Calculated properties

| formula | system | functional | remark | activation barrier from the adsorbed reactant [eV] |
|---|---|---|---|---|
| *CH2CH → *CH2C + *H on theta-CuAl2(001) (Al-terminated) | - | r²SCAN+rVV10//rev-vdW-DF2 | the same calculation in rev-vdW-DF2 missed its lab check | 1.35 |
| CHCCHC* dissociation into CCHC* and CH* on Rh(111) | - | RPBE//rev-vdW-DF2 | a much lower path may exist | 1.28 |
| the reaction SiClOC(CH3)(CHC(CH3)(O))* → acac* + SiCl* on Ni/Si-terminated NiSi(010) (axes b < a < c) | acac: acetylacetonate | optB88-vdW//rev-vdW-DF2 | the same calculation in rev-vdW-DF2 missed its lab check | 0.31 |
| CH3CH2CH2CH(ads) → CH3CH2CH2C(ads) + H(ads) on the Mo(110) surface | - | r²SCAN+rVV10//rev-vdW-DF2 | the same calculation in rev-vdW-DF2 missed its lab check | 0.28 |